First-principles data

ordered In0.75Ga0.25Te, 2D sheet by MS2 (remark: doubtful) => electron affinity (EA) 3.9 eV
Sn2S3Te, sheet by hybrid DFT (HSE06) (remark: doubtful: the cells may differ in a second way, such as a distortion that only some of them made, so their differences needn't come from the stated change) => electron affinity (EA) 5.1 eV
AsSbSeTe2, 2D sheet by DFT (r2SCAN) (remark: doubtful) => electron affinity (EA) 5.0 eV
HfSe2, 2D sheet, biaxially strained in plane by +0.8% by DFT (PBEsol) => electron affinity (EA) 5.0 eV
SnS, 2D sheet by DFT (PBEsol) => electron affinity (EA) 3.2 eV
PtSe2, 2D sheet by MS2 => electron affinity (EA) 4.4 eV
MoTe2, 2D sheet, biaxially strained in plane by -1.2% by DFT (LDA) => electron affinity (EA) 3.9 eV
HfSSe, sheet by r²SCAN+SOC => electron affinity (EA) 5.7 eV
ordered InSe0.5S0.5, 2D sheet, εyy = +4%, other strain components zero, y in-plane and ⊥ shortest lattice vector by DFT (LDA) => electron affinity (EA) 4.9 eV
BiSbSTe2, sheet by DFT (PBE) (remark: doubtful) => electron affinity (EA) 4.2 eV
ZrHfS2Se2, 2D sheet by HSE03 => electron affinity (EA) 5.0 eV
TiSSe, 2D sheet by HSEsol (remark: doubtful) => electron affinity (EA) 5.5 eV
Sn3S4Se2, 2D sheet, uniaxially strained in-plane by +1.5%, normal to a shortest lattice vector by HSE06@PBE => electron affinity (EA) 5.0 eV
HfSnS4, sheet by rev-vdW-DF2 => electron affinity (EA) 6.6 eV
GaTlSSe, 2D sheet by PBEsol+D3(BJ) (remark: doubtful) => electron affinity (EA) 5.1 eV
SnSSe, sheet by HSE06@PBE (remark: doubtful) => electron affinity (EA) 5.2 eV
ZnWO4, sheet, +1% biaxial strain in its plane by hybrid DFT (HSE06) => electron affinity (EA) 3.8 eV
Bi2Ga2SeTe2S3, sheet by DFT (PBE) (remark: doubtful) => electron affinity (EA) 5.1 eV
TiHfS2Se2, 2D sheet, biaxially strained in plane by +0.8% by revTPSS => electron affinity (EA) 5.5 eV
MoS3, 2D sheet by DFT (LDA) => electron affinity (EA) 5.7 eV
In2Te3, 2D sheet, constrained to the Sb2Te3 lattice by SCAN => electron affinity (EA) 4.0 eV
BiSnSbTe4, 2D sheet, biaxially strained in plane by +1.5% by PW91 => electron affinity (EA) 4.6 eV
AuCl, sheet, +0.5% biaxial strain in its plane by hybrid DFT (HSE06) => electron affinity (EA) 3.1 eV
GeSe, 2D sheet, biaxially strained in plane by -0.8% by DFT (PBE) => electron affinity (EA) 3.5 eV